First-principles data

monoclinic Sr₂HfRuO₆ in C2/m, #12, +1% biaxial strain in the (100) plane | GGA-PBE | density of states within about 0.2 eV of the Fermi energy: 0.267 states/eV per atom | spin polarization P close to the Fermi level: -98.78 % | highest spin moment of any atom: 1.455 μB
Ta6Mo in C2/m, +3% uniaxial strain along [010] | optB88-vdW | density of states within about 0.2 eV of the Fermi energy: 1.111 states/eV per atom
TiTaSe2Te2 in P-6m2 | rev-vdW-DF2 | density of states within about 0.2 eV of the Fermi energy: 0.782 states/eV per atom
monoclinic WMo₇ in P2/m, #10 | RPBE | density of states within about 0.2 eV of the Fermi energy: 0.626 states/eV per atom